Computed values

## 5-layer stack of BN in Ab Bc Cb Ba Ab stacking, anion positions in capital letters, lowest atomic plane first
rev-vdW-DF2 with spin-orbit coupling results
remark: not checked against measurements
conduction band edge at M with respect to the vacuum level above the slab: -1.748 eV
contribution of layer 1 from the bottom to the conduction band minimum: 2 %
contribution of layer 2 from the bottom to the conduction band minimum: 9 %
contribution of layer 3 from the bottom to the conduction band minimum: 26 %
contribution of layer 4 from the bottom to the conduction band minimum: 40 %
contribution of layer 5 from the bottom to the conduction band minimum: 23 %

## 5-layer stack of MoS2 in AbA BcB CbC AcA CaC stacking, anion positions in capital letters, lowest atomic plane first
HSE06 on r2SCAN+rVV10 geometries results
remark: not checked against measurements
K-valley conduction band edge Ec relative to the vacuum level on the upper side: -4.218 eV
contribution of layer 1 from the bottom to the conduction band minimum: 0.00 %
contribution of layer 2 from the bottom to the conduction band minimum: 0.00 %
contribution of layer 3 from the bottom to the conduction band minimum: 0.00 %
contribution of layer 4 from the bottom to the conduction band minimum: 100 %
contribution of layer 5 from the bottom to the conduction band minimum: 0.00 %

## 5-layer stack of WSe2 in AbA CaC AbA BaB AcA stacking, anion positions in capital letters, lowest atomic plane first
HSE06 on r2SCAN+rVV10 geometries results
remark: not checked against measurements
energy of the conduction band bottom at 0.53 of the Γ-to-K line with the top-side vacuum level set to zero: -3.663 eV
contribution of layer 1 from the bottom to the conduction band minimum: 9 %
contribution of layer 2 from the bottom to the conduction band minimum: 29 %
contribution of layer 3 from the bottom to the conduction band minimum: 33 %
contribution of layer 4 from the bottom to the conduction band minimum: 23 %
contribution of layer 5 from the bottom to the conduction band minimum: 6 %

## a 5-layer stack of WS2 in AbA BcB CbC AcA CaC stacking, sites lettered from the bottom, anions in capitals
r2SCAN+rVV10 results
remark: not checked against measurements
energy of the conduction band bottom at 0.53 of the Γ-to-K line with the top-side vacuum level set to zero: -4.051 eV
contribution of layer 1 from the bottom to the conduction band minimum: 6 %
contribution of layer 2 from the bottom to the conduction band minimum: 16 %
contribution of layer 3 from the bottom to the conduction band minimum: 26 %
contribution of layer 4 from the bottom to the conduction band minimum: 35 %
contribution of layer 5 from the bottom to the conduction band minimum: 17 %

## 5-layer stack of GaS in AbbA CaaC AbbA CaaC AbbA stacking, anion positions in capital letters, lowest atomic plane first
rev-vdW-DF2 with spin-orbit coupling results
remark: not checked against measurements
conduction band minimum at Γ relative to the top vacuum level: -4.194 eV
contribution of layer 1 from the bottom to the conduction band minimum: 13 %
contribution of layer 2 from the bottom to the conduction band minimum: 23 %
contribution of layer 3 from the bottom to the conduction band minimum: 27 %
contribution of layer 4 from the bottom to the conduction band minimum: 23 %
contribution of layer 5 from the bottom to the conduction band minimum: 13 %